Task: estimate the hybrid DFT (HSE06) result for a complex of fluorine replacing oxygen and nitrogen replacing oxygen (F$_\text{O}$–N$_\text{O}$) in monoclinic hafnia (P2$_{1}$/c) (minimum-energy configuration at every charge state) (remark: the supercell may bias an open shell's anisotropy; unreliable, as a carrier is only weakly bound; not checked against measurements).
Answer: lowest principal value of the elastic dipole (positive if it expands the crystal) (charge -1, Fermi level at the valence band top) 1.3 eV, middle principal value of the elastic dipole (positive if it expands the crystal) (charge -1, Fermi level at the valence band top) 1.9 eV and highest principal value of the elastic dipole (positive if it expands the crystal) (charge -1, Fermi level at the valence band top) 9.4 eV

Task: estimate the DD-r2SCAN result for aluminum replacing carbon (Al$_\text{C}$) in 4H-silicon carbide (P6$_{3}$mc) (minimum-energy configuration at every charge state) (remark: the same atoms are lower as another defect; not checked against measurements).
Answer: lowest principal value of the elastic dipole (positive if it expands the crystal) (charge 0) 19.8 eV, middle principal value of the elastic dipole (positive if it expands the crystal) (charge 0) 29.5 eV and highest principal value of the elastic dipole (positive if it expands the crystal) (charge 0) 32.1 eV

Q: What does DD-r2SCAN give for a complex of a substitutional boron atom and a nickel interstitial (B$_\text{Si}$–Ni$_\text{i}$) in silicon (Si) (minimum-energy configuration at every charge state)?
A: The lowest principal value of the elastic dipole (positive if it expands the crystal) (charge 0) is -9.9 eV, the middle principal value of the elastic dipole (positive if it expands the crystal) (charge 0) is -7.6 eV and the highest principal value of the elastic dipole (positive if it expands the crystal) (charge 0) is -6.1 eV.